LaThN2Br in P2/m
functional: r²SCAN+rVV10
density ρ: 7.32 g cm⁻³
signed distance to the hull of all other phases (positive above): -56 meV/atom
crystal binding energy relative to isolated atoms: 6.41 eV/atom

HgU2O7 in R3m
functional: r²SCAN+D4
density ρ: 10.26 g cm⁻³
signed distance to the hull of all other phases (positive above): 35 meV/atom

cubic perovskite rubidium tin iodide
functional: r²SCAN+rVV10
density ρ: 4.20 g cm⁻³
signed distance to the hull of all other phases (positive above): 67 meV/atom
crystal binding energy relative to isolated atoms: 2.69 eV/atom

ordered ZnI1.5Cl0.5 in C2
functional: r²SCAN+rVV10
density ρ: 4.47 g cm⁻³
signed distance to the hull of all other phases (positive above): 17 meV/atom
crystal binding energy relative to isolated atoms: 2.35 eV/atom